{"compound": "rhombohedral ordered MnS0.5Te0.5", "space_group": "R-3m, no. 166", "method": "SCAN", "remark": "doubtful", "density of states N(E) averaged over approximately EF ± 0.2 eV [states/eV per atom]": 0.085}
{"compound": "trigonal Bi2Mg2Eu", "space_group": "P-3m1, no. 164", "method": "LDA", "density of states N(E) averaged over approximately EF ± 0.2 eV [states/eV per atom]": 0.664, "spin polarization near the Fermi level [%]": 97.07, "maximum local spin moment [μB]": 6.824}
{"compound": "La2CoNi", "space_group": "R3m", "system": "at 2 GPa", "method": "GGA-PBE", "density of states N(E) averaged over approximately EF ± 0.2 eV [states/eV per atom]": 1.217}
{"compound": "orthorhombic NbHfSi4", "space_group": "Amm2, no. 38", "method": "GGA-PBEsol", "density of states N(E) averaged over approximately EF ± 0.2 eV [states/eV per atom]": 0.440}
{"compound": "Ta2Si3C5", "space_group": "P3m1", "method": "LAK", "density of states N(E) averaged over approximately EF ± 0.2 eV [states/eV per atom]": 0.167}
{"compound": "monoclinic Ni2CoRu", "space_group": "Cc, no. 9", "system": "+2.4% uniaxial deformation along [100], cell otherwise fixed", "method": "r²SCAN", "density of states N(E) averaged over approximately EF ± 0.2 eV [states/eV per atom]": 1.066, "spin polarization near the Fermi level [%]": -42.22, "maximum local spin moment [μB]": 2.005}
{"compound": "monoclinic Ni3RuGeSi3", "space_group": "Pm, no. 6", "method": "r²SCAN", "density of states N(E) averaged over approximately EF ± 0.2 eV [states/eV per atom]": 0.217}
{"compound": "Co3Pt2Cu3", "space_group": "P4mm", "system": "-3% biaxial strain in the (001) plane", "method": "GGA-PBEsol", "density of states N(E) averaged over approximately EF ± 0.2 eV [states/eV per atom]": 0.871, "spin polarization near the Fermi level [%]": -51.42, "maximum local spin moment [μB]": 1.674, "strain energy per atom [meV per atom]": 17.43, "average in-plane normal stress (+ tensile, − compressive) [GPa]": -8.394}
{"compound": "trigonal WTaS2Se2", "space_group": "P3m1, no. 156", "system": "(0001)-plane biaxial strain: -4.5%, cell clamped out of plane", "method": "PBE+D3(BJ)", "density of states N(E) averaged over approximately EF ± 0.2 eV [states/eV per atom]": 0.516, "strain energy per atom [meV per atom]": 68.43, "average in-plane normal stress (+ tensile, − compressive) [GPa]": -13.47}
{"compound": "hexagonal Hf2S", "space_group": "P63/mmc, no. 194", "method": "LDA", "remark": "doubtful: the average over energy may be far from the value at the Fermi level itself, and can even change the other way", "density of states N(E) averaged over approximately EF ± 0.2 eV [states/eV per atom]": 0.414}
{"compound": "rhombohedral NbHf2N2", "space_group": "R3m, no. 160", "method": "GGA-PBE", "remark": "doubtful: the average over energy may be far from the value at the Fermi level itself, and can even change the other way", "density of states N(E) averaged over approximately EF ± 0.2 eV [states/eV per atom]": 0.373}
{"compound": "Ti", "space_group": "Im-3m", "method": "LDA", "density of states N(E) averaged over approximately EF ± 0.2 eV [states/eV per atom]": 2.287, "⟨vF⟩ [10⁵ m/s]": 3.024}
{"compound": "hexagonal Hf2P", "space_group": "P-62m, no. 189", "system": "-1.5% equibiaxial strain in (0001)", "method": "GGA-PBEsol", "density of states N(E) averaged over approximately EF ± 0.2 eV [states/eV per atom]": 0.538, "strain energy per atom [meV per atom]": 7.017, "average in-plane normal stress (+ tensile, − compressive) [GPa]": -4.581}
{"compound": "orthorhombic NiCo3Fe4", "space_group": "Cmmm, no. 65", "system": "-1% equibiaxial strain in (001)", "method": "LDA", "density of states N(E) averaged over approximately EF ± 0.2 eV [states/eV per atom]": 0.949, "spin polarization near the Fermi level [%]": -60.10, "maximum local spin moment [μB]": 2.615, "strain energy per atom [meV per atom]": 2.834, "average in-plane normal stress (+ tensile, − compressive) [GPa]": -4.077}
{"compound": "orthorhombic NiPtCoMn", "space_group": "Pmm2, no. 25", "system": "+1% equibiaxial strain in (100)", "method": "GGA-PBE", "density of states N(E) averaged over approximately EF ± 0.2 eV [states/eV per atom]": 0.913, "⟨vF⟩ [10⁵ m/s]": 2.705, "spin polarization near the Fermi level [%]": -26.44, "maximum local spin moment [μB]": 3.200}
{"compound": "Pd3Cu3Sb2", "space_group": "Pmm2", "system": "on the lattice of Ag3Cu3Sb2", "method": "revPBE", "density of states N(E) averaged over approximately EF ± 0.2 eV [states/eV per atom]": 0.432}